Q: What does HSE06 hybrid DFT give for an O atom taking the place of an N dangling-bond atom backed by two Si and one Ga, near the interface of Si₃N₄ deposited on polar-face Al₀.₂₅Ga₀.₇₅N (1.4 Å into the a-Si₃N₄ layer from interface 1 with the (0001) metal face of Al₀.₂₅Ga₀.₇₅N) (remark: one site in one model; this method missed its lab check)?
A: The isotropic Ga-69 hyperfine coupling of the atom with the most spin (charge state -1) is 2785.8 MHz.